Computed values

| compound | symmetry | system | theory | remark | result |
|---|---|---|---|---|---|
| HfZrSe2Te2 | - | sheet | PBE | doubtful | DOS near EF (about ±0.2 eV) 0.180 states/eV per atom |
| Ir7Pt | Cmmm, No. 65 | +1.2% equibiaxial strain in (010) | PBEsol | - | DOS near EF (about ±0.2 eV) 1.028 states/eV per atom; E(ε) − E(0) 7.785 meV per atom; mean in-plane stress σ∥ (positive = tensile) 7.183 GPa |
| Hf2TiMoN4 | R3m, No. 160 | +1.5% equibiaxial strain in (11-20) | PBE | - | DOS near EF (about ±0.2 eV) 0.460 states/eV per atom; E(ε) − E(0) 6.800 meV per atom; mean in-plane stress σ∥ (positive = tensile) 6.981 GPa |
| VNbO4 | Cmmm, No. 65 | - | vdW-DF-cx | - | DOS near EF (about ±0.2 eV) 0.567 states/eV per atom; spin polarisation of the electronic states near the Fermi level 82.07 %; largest on-site spin moment 1.448 μ_B |
| Zr2CIn MAX phase | P6_3/mmc, No. 194 | - | PBE | - | DOS near EF (about ±0.2 eV) 0.288 states/eV per atom |
| B2 MgAg | - | - | PBE+SOC | - | DOS near EF (about ±0.2 eV) 0.281 states/eV per atom; average Fermi velocity 12.64 10⁵ m/s |
| AlAs | Fm-3m, No. 225 | same cell size and shape as AlP | PBEsol | - | DOS near EF (about ±0.2 eV) 0.324 states/eV per atom; average Fermi velocity 7.872 10⁵ m/s |
| Zr2NbN3 | I4/mmm, No. 139 | - | PBEsol | - | DOS near EF (about ±0.2 eV) 0.403 states/eV per atom |
| trigonal BaSi2 | P-3m1 | +3% shear strain between [11-20] and [0001] | PBE+D3 | - | DOS near EF (about ±0.2 eV) 0.266 states/eV per atom; E(ε) − E(0) 3.555 meV per atom; σ_shear 1.494 GPa |
| Zr2V2WRe | C2/m, No. 12 | +1.5% shear, axes [010] and [100] | PW91 | - | DOS near EF (about ±0.2 eV) 0.809 states/eV per atom |
| ordered NiSi0.25Ge0.75 | Pm, No. 6 | +3% biaxial strain parallel to (001), zero out-of-plane strain | PBE | - | DOS near EF (about ±0.2 eV) 0.328 states/eV per atom; E(ε) − E(0) 23.25 meV per atom; mean in-plane stress σ∥ (positive = tensile) 8.568 GPa |
| CaAgGe | P-62m, No. 189 | - | r2SCAN | - | DOS near EF (about ±0.2 eV) 0.477 states/eV per atom |